DFT results

H3PO4-mediated Si–O bond scission in the SiO2 model cluster Si(OSiH3)2F-OSiH3 in water, 3 further explicit waters, etchant at 1 mol/L, associative path by PBE0-D3(BJ)/SMD//B3LYP-D4 (remark: this method missed its lab check) => Gibbs energy barrier at 25 °C (largest rise from the reactants or any minimum reached first) 57.8 kJ/mol, log10 of the Eyring rate per bond in s⁻¹ (25 °C, 1 mol/L of etchant) 2.7